DFT results

| formula | symmetry | functional | result |
|---|---|---|---|
| CaFeVP4O14 | P1, No. 1 | r2SCAN+U | electron occupation of the 3d subshell per iron atom 5.6; mean energy of the filled iron 3d states measured from the valence band edge -7.40 eV; electron occupation of the 3d subshell per vanadium atom 3.0; mean energy of the filled vanadium 3d states measured from the valence band edge -2.11 eV; electron occupation of the 3p subshell per phosphorus atom 1.1; mean energy of the filled phosphorus 3p states measured from the valence band edge -6.84 eV |
| BaLaPd2Ga2 | P-3m1 | DFT-r2SCAN | electron occupation of the 5p subshell per barium atom 5.9; Ba 5p-band center vs. E_F (occupied states) -13.82 eV; electron occupation of the 5d subshell per lanthanum atom 2.1; La 5d-band center vs. E_F (occupied states) -2.48 eV; electron occupation of the 4f subshell per lanthanum atom 0.2; La 4f-band center vs. E_F (occupied states) -1.93 eV |
| PtIrLaP2 | P4/nmm, No. 129 | DFT-r2SCAN | electron occupation of the 5d subshell per lanthanum atom 2.3; La 5d-band center vs. E_F (occupied states) -3.28 eV; electron occupation of the 4f subshell per lanthanum atom 0.2; La 4f-band center vs. E_F (occupied states) -2.22 eV; electron occupation of the 5d subshell per iridium atom 7.9; Ir 5d-band center vs. E_F (occupied states) -3.69 eV |
| Ce2O(PO4)2 | Cmce | DFT-r2SCAN | electron occupation of the 2p subshell per oxygen atom 4.8; mean energy of the filled oxygen 2p states measured from the valence band edge -2.23 eV |
| Ta7In | Cmmm | DFT-r2SCAN | electron occupation of the 5d subshell per tantalum atom 4.0; Ta 5d-band center vs. E_F (occupied states) -1.94 eV; electron occupation of the 5s subshell per indium atom 1.1; In 5s-band center vs. E_F (occupied states) -6.63 eV; electron occupation of the 5p subshell per indium atom 2.5; In 5p-band center vs. E_F (occupied states) -2.98 eV |
| C18H18FNO | P-1 | r2SCAN+rVV10 | electron occupation of the 2p subshell per carbon atom 2.8; mean energy of the filled carbon 2p states measured from the valence band edge -5.31 eV; electron occupation of the 1s subshell per hydrogen atom 0.7; mean energy of the filled hydrogen 1s states measured from the valence band edge -5.94 eV; electron occupation of the 2p subshell per oxygen atom 4.4; mean energy of the filled oxygen 2p states measured from the valence band edge -4.09 eV |
| Ni2ScSb | P63/mmc, No. 194 | DFT-r2SCAN | electron occupation of the 3d subshell per scandium atom 1.9; Sc 3d-band center vs. E_F (occupied states) -2.33 eV; electron occupation of the 3d subshell per nickel atom 8.9; Ni 3d-band center vs. E_F (occupied states) -2.09 eV; electron occupation of the 5s subshell per antimony atom 1.5; Sb 5s-band center vs. E_F (occupied states) -10.79 eV |
| Al4AgCa2Si3 | P-4m2, No. 115 | DFT-r2SCAN | electron occupation of the 4d subshell per silver atom 9.7; Ag 4d-band center vs. E_F (occupied states) -6.13 eV; electron occupation of the 3p subshell per aluminum atom 2.3; Al 3p-band center vs. E_F (occupied states) -4.40 eV; electron occupation of the 3p subshell per silicon atom 3.2; Si 3p-band center vs. E_F (occupied states) -4.03 eV |
| GaIrMg | I212121, No. 24 | DFT-r2SCAN | electron occupation of the 5d subshell per iridium atom 8.3; Ir 5d-band center vs. E_F (occupied states) -2.77 eV; electron occupation of the 4s subshell per gallium atom 1.2; Ga 4s-band center vs. E_F (occupied states) -7.62 eV; electron occupation of the 4p subshell per gallium atom 2.6; Ga 4p-band center vs. E_F (occupied states) -4.20 eV |
| IrRhW | P21/m, No. 11 | DFT-r2SCAN | electron occupation of the 5d subshell per tungsten atom 4.9; W 5d-band center vs. E_F (occupied states) -3.10 eV; electron occupation of the 4d subshell per rhodium atom 8.2; Rh 4d-band center vs. E_F (occupied states) -3.30 eV; electron occupation of the 5d subshell per iridium atom 7.8; Ir 5d-band center vs. E_F (occupied states) -3.76 eV |
| GaBa3O | Pm-3m, No. 221 | r2SCAN+rVV10 | electron occupation of the 5p subshell per barium atom 5.9; Ba 5p-band center vs. E_F (occupied states) -13.99 eV; electron occupation of the 4s subshell per gallium atom 1.7; Ga 4s-band center vs. E_F (occupied states) -5.18 eV; electron occupation of the 4p subshell per gallium atom 3.2; Ga 4p-band center vs. E_F (occupied states) -0.57 eV |
| GaI2 | R3c, No. 161 | r2SCAN+rVV10 | electron occupation of the 4s subshell per gallium atom 1.5; mean energy of the filled gallium 4s states measured from the valence band edge -4.23 eV; electron occupation of the 4p subshell per gallium atom 1.4; electron occupation of the 5p subshell per iodine atom 5.1; mean energy of the filled iodine 5p states measured from the valence band edge -1.76 eV |